First-principles data

MgPbS<sub>2</sub> [Pmmn, No. 59] / MACE-MPA-0 (machine-learned potential) (remark: without LO-TO splitting) / highest optical phonon frequency at Γ: 260 cm⁻¹